First-principles data

Formula, Space group, Theory, Result
IrMnGe, "Pnma, No. 62", r²SCAN, Ir–Ge nearest-neighbor distance 2.42 angstrom; Mn–Ge nearest-neighbor distance 2.73 angstrom
TlKCsSb, "Amm2, No. 38", r²SCAN+rVV10 shifted to the HSE06 gap, long-wavelength index of refraction 3.12; electronic contribution to the dielectric constant 9.74; 589 nm refractive index 3.12; birefringence in the long-wavelength limit 1.240; optical birefringence at 589 nm 1.085; direct-transition absorption onset at α = 1 × 10⁴ cm⁻¹ 0.69 eV
YHfFe4, F-43m, r²SCAN, ΔEf -0.08 eV/atom
Mn3O2F4, Pmn21, r²SCAN+U, volume per atom 11.6 A^3/atom